Simulation summary

* AlN (10-10) bearing one OH on every topmost Al atom and one H on every topmost N atom, recoil ejection of Al from the surface, kick along the outward normal to the Al atom, which has 4 Al-N bonds to the surface and lies 3.09 Å below the highest atom, 0.93 nm² cell at 0 K, one trajectory after a recoil of 24.74 eV: r2SCAN molecular dynamics normal kinetic energy of the Al atom at 33.95 fs 7.85 eV, normal kinetic energy of the Al atom at 40.93 fs 6.65 eV, normal kinetic energy of the Al atom at 48.95 fs 5.35 eV, normal kinetic energy of the Al atom at 57.21 fs 3.94 eV, normal kinetic energy of the Al atom at 68.11 fs 2.50 eV, normal kinetic energy of the Al atom at 81.44 fs 1.62 eV